Simulation summary

According to r²SCAN+D3(BJ)-ATM, triclinic C14H14Br2N2OZn (P-1, #2) (remark: doubtful) has a hole conductivity effective mass (directional harmonic mean) of 2.395 m0.

At the mBJ level, rhombohedral Ge3H12AlN (R3m, #160) shows a hole conductivity effective mass (directional harmonic mean) of 2.829 m0.

At the r²SCAN level, orthorhombic CaCu2SiSe3Te (Amm2, #38) (ordered, space group Cm, 41% unlike pairs) shows a hole conductivity effective mass (directional harmonic mean) of 0.481 m0.

According to DFT-LDA, tetragonal Cs2KHfOF5 (I4mm, #107) (remark: doubtful) has a hole conductivity effective mass (directional harmonic mean) of 3.867 m0.

According to SCAN, monoclinic Ag3P11 (Cm, #8) ((001) plane strained biaxially by -4.5%) has a hole conductivity effective mass (directional harmonic mean) of 0.355 m0.

At the GGA-PBEsol level, β-cristobalite SiO2 (I-42d, #122) (sheared by +4.5% between the [100] and [001] axes) (remark: doubtful: two programs disagree under PBEsol) shows a hole conductivity effective mass (directional harmonic mean) of 2.893 m0.

According to r²SCAN, orthorhombic PbHfO3 (Ima2, #46) has a hole conductivity effective mass (directional harmonic mean) of 1.338 m0.

According to HSE, orthorhombic Mg3MoN4 (Pmn21, #31) ((010) plane strained biaxially by +1.5%) (remark: doubtful) has a hole conductivity effective mass (directional harmonic mean) of 1.581 m0.

At the r²SCAN level, Ga3AlNP3 (Pmm2) shows a hole conductivity effective mass (directional harmonic mean) of 0.265 m0.

At the r²SCAN level, monoclinic AgTeO3 (P21/m, #11) shows a hole conductivity effective mass (directional harmonic mean) of 2.548 m0.

At the r²SCAN level, Mg2BeCd3Te6 (P3m1) (-1.5% biaxial strain in the (0001) plane, other dimensions held) shows a hole conductivity effective mass (directional harmonic mean) of 0.345 m0, a strain energy E_s of 4.645 meV per atom and a direction-averaged in-plane stress σ_ip (positive for tension) of -1.460 GPa.

According to GGA-PBEsol, monoclinic Ag2CdSiS2Se2 (C2, #5) ((001) plane strained biaxially by +0.8%) has a hole conductivity effective mass (directional harmonic mean) of 1.001 m0, a 50th-percentile optical transition energy of 4.599 eV, a strain energy E_s of 0.535 meV per atom and a direction-averaged in-plane stress σ_ip (positive for tension) of 0.509 GPa.

According to optB88-vdW, triclinic C4H5BrN2O (P-1, #2) (at 3 GPa) has a hole conductivity effective mass (directional harmonic mean) of 2.486 m0.

At the r²SCAN+rVV10 level, C3H6WN2O6 (P21/m) shows a hole conductivity effective mass (directional harmonic mean) of 6.569 m0.

In the lab, unstrained ZnSiP2 (I-42d) shows a hole mass of 0.4 m_e. At the GGA-PBEsol level, orthorhombic ZnSiP2 (Aem2, #39) (in the unit cell of ZnGeP2) (remark: doubtful: the gap is so narrow that the bands may be inverted) shows a hole conductivity effective mass (directional harmonic mean) of 0.465 m0.

According to r²SCAN+SOC, orthorhombic SnPb2TeO4Br2 (Amm2, #38) ((100) plane strained biaxially by -2.4%) has a hole conductivity effective mass (directional harmonic mean) of 1.004 m0, a strain energy E_s of 7.506 meV per atom and a direction-averaged in-plane stress σ_ip (positive for tension) of -2.608 GPa.

According to AM05, orthorhombic Sc2S2Te (Immm, #71) ((001) plane strained biaxially by +3%) has a hole conductivity effective mass (directional harmonic mean) of 0.279 m0, a strain energy E_s of 16.62 meV per atom and a direction-averaged in-plane stress σ_ip (positive for tension) of 3.533 GPa.

According to r²SCAN, monoclinic Pb3Ge5Se2Te6 (Cm, #8) (remark: doubtful) has a hole conductivity effective mass (directional harmonic mean) of 0.285 m0.

According to MS-PBEl, chalcopyrite AgGaTe2 ((001) plane strained biaxially by +1%) has a hole conductivity effective mass (directional harmonic mean) of 0.118 m0.

According to mBJ, triclinic Zn5CdS2Se4 (P1, #1) has a hole conductivity effective mass (directional harmonic mean) of 0.454 m0.

At the SCAN level, KLaSn2O6 (P4/mmm) (-1.2% uniaxial strain along [100]) (remark: doubtful) shows a hole conductivity effective mass (directional harmonic mean) of 2.380 m0.

At the BEEF-vdW level, orthorhombic ordered Ga0.25Al0.75Sb0.25P0.25As0.5 (Imm2, #44) (ordered, space group Imm2, 100% unlike pairs) shows a hole conductivity effective mass (directional harmonic mean) of 0.219 m0.

According to SG4, orthorhombic CSe2 (Pbcn, #60) (at 6 GPa) (remark: doubtful) has a hole conductivity effective mass (directional harmonic mean) of 0.357 m0.

At the GGA-PBEsol level, orthorhombic BeZnGe2N4 (Ama2, #40) shows a hole conductivity effective mass (directional harmonic mean) of 0.949 m0.